Crystal & Case & Method & Remark & Result \\
\hline
gaseous (tert-butylimido)tris(diethylamido)tantalum (Ta(NtBu)(NEt2)3) & N atom (bonded to 2 C and Ta; one of 3 alike), gas phase, single molecule & RPBE ΔSCF on r2SCAN+rVV10 geometries & its lab check passed, but lacked some of these elements & vacuum-referenced N 1s core-level binding energy calibrated against one experimental peak 402.73 eV; shift in N 1s core ionisation energy relative to nitrogen attached to 3 H in NH$_{3}$ gas -2.79 eV \\
clean AlN(10$\bar{1}$0) surface & N atom (in C6H18HfN3; bonded to 2 C and Hf, and to Al of the surface; one of 2 alike) of the adsorbed product of the step Hf(NMe2)4 → Hf(NMe2)3* + NMe2*, surface coverage 1.08 nm⁻² & r2SCAN ΔSCF on r2SCAN+rVV10 geometries & its lab check passed, but had no case like this; the product may have lower forms & N 1s core-level binding energy (CLBE, from the surface's pre-adsorption vacuum level, aligned to one measured peak) 403.64 eV; N 1s relative binding energy (substrate line set to zero) 2.53 eV; ΔBE_initial(N 1s) vs. substrate peak 2.08 eV; relaxation contribution to the N 1s chemical shift with respect to the substrate peak 0.45 eV \\